Simulation summary

crystal & symmetry & system & functional & remark & substitution energy [eV] \\
\hline
trigonal Si$_{2}$Ta & P3$_{1}$12 & Ge replacing Ta, on 1 of 9 sublattice sites & DFT-r2SCAN & - & 4.99 \\
hexagonal SnTi$_{3}$ & - & Pb replacing Sn, on 1 of 6 sublattice sites & r²SCAN-L & doubtful: it includes the strain energy of another functional's geometry & 0.92 \\